{"formula": "monoclinic ZrO2", "sg": "P21/c", "case": "Ba on Zr's site, charge -1, spin 1/2, about C1 symmetry, nucleus: Zr with 7 O at 2.05 to 2.23 Å, 2.19 Å from the atom with the most spin", "xc": "DD-PBE0 on HSE06 geometries", "remark": "this charge is never the stable one; the isotropic part lacks core polarization", "axial ⁹¹Zr hyperfine coupling b (A∥ = a + 2b) [MHz]": 0.28}
{"formula": "ordered Hf0.5Zr0.5O2", "sg": "Pc", "case": "F–F defect pair (F_{O}–F_{O}), polar orthorhombic phase, Hf and Zr in alternate (001) planes, charge -1, spin 1/2, on the O site with 1 Hf and 2 Zr at a mean 2.11 Å and the O site with 1 Hf and 2 Zr at a mean 2.11 Å, about C1 symmetry, nucleus: Zr with 6 O at 2.09 to 2.55 Å and 1 F at 2.14 Å, 3.31 Å from the atom with the most spin", "xc": "r2SCAN on HSE06 geometries", "remark": "hardly checked against measurements for such a metal; this charge is never the stable one; the orbital term is left out, and may be large; the isotropic part lacks core polarization; in a test radical the isotropic part was over 25% off the all-electron value", "axial ⁹¹Zr hyperfine coupling b (A∥ = a + 2b) [MHz]": -7.85}
{"formula": "zircon (ZrSiO4)", "case": "vacancy–La defect pair (V_{O}–La_{Zr}), charge 0, spin 1/2, about Cs symmetry, nucleus: Zr with 7 O at 2.06 to 2.26 Å, 3.17 Å from the atom with the most spin", "xc": "PBEsol on HSE06 geometries", "remark": "this charge is never the stable one; the isotropic part lacks core polarization", "axial ⁹¹Zr hyperfine coupling b (A∥ = a + 2b) [MHz]": -3.40}